ωB97X-D3(BJ) predicts that gaseous ReOF3⁻ (doublet, anion of: trifluorooxorhenium) has a Re-O internuclear distance of 1.684 Å, a distance from the Re centre to the nearest ligand F atom of 1.920 Å, a center-to-ligand d_max(Re–F) of 1.926 Å, a smallest ∠(F–Re–F) of 83 °, a largest F–Re–F bond angle of 167 ° and a smallest ∠(F–Re–O) of 97 °.

ωB97X-D3(BJ) gives gaseous Re(OMe)⁺ (sextet, cation of: methoxorhenium) a Re-O internuclear distance of 1.819 Å.

ωB97X-D3(BJ) predicts that gaseous ReOCl⁺ (quartet, cation of: chlorooxorhenium) has a Re-O internuclear distance of 1.646 Å, a Re-Cl internuclear distance of 2.167 Å and a θ(Cl–Re–O) of 131 °.

ωB97X-D3(BJ) gives gaseous ReO2Cl⁺ (doublet, cation of: chlorodioxorhenium) a Re–O interatomic distance (central atom to ligand) of 1.654 Å, a Re-Cl internuclear distance of 2.161 Å, a θ(Cl–Re–O) of 116 ° and a θ_O-Re-O of 110 °.

ωB97X-D3(BJ) gives gaseous ReO2Cl3⁻ (doublet, anion of: trichlorodioxorhenium) a Re–O interatomic distance (central atom to ligand) of 1.695 Å, a distance from the Re centre to the nearest ligand Cl atom of 2.318 Å, a center-to-ligand d_max(Re–Cl) of 2.379 Å, a smallest ∠(Cl–Re–Cl) of 87 °, a largest Cl–Re–Cl bond angle of 174 ° and a smallest ∠(Cl–Re–O) of 92 °.

ωB97X-D3(BJ) predicts that gaseous ReOCl3 (name: trichlorooxorhenium) has a Re-O internuclear distance of 1.663 Å, a Re–Cl interatomic distance (central atom to ligand) of 2.239 Å, a θ_Cl-Re-Cl of 104 ° and a θ(Cl–Re–O) of 115 °.

ωB97X-D3(BJ) predicts that gaseous ReO2(NMe2)⁻ (doublet, anion of: (dimethylamido)dioxorhenium) has a Re–O interatomic distance (central atom to ligand) of 1.725 Å, a Re-N internuclear distance of 1.975 Å, a smallest ∠(N–Re–O) of 117 °, a θ_max(N–Re–O) of 118 ° and a θ_O-Re-O of 125 °.

ωB97X-D3(BJ) predicts that gaseous ReOCl2⁻ (singlet, anion of: dichlorooxorhenium) has a Re-O internuclear distance of 1.662 Å, a Re–Cl interatomic distance (central atom to ligand) of 2.297 Å, a θ_Cl-Re-Cl of 119 °, a smallest ∠(Cl–Re–O) of 120 ° and a θ_max(Cl–Re–O) of 121 °.

ωB97X-D3(BJ) predicts that gaseous ReOF2⁻ (triplet, anion of: difluorooxorhenium) (remark: a ground state's spin is unsure) has a Re-O internuclear distance of 1.706 Å, a Re–F interatomic distance (central atom to ligand) of 1.946 Å, a θ_F-Re-F of 82 ° and a θ(F–Re–O) of 139 °.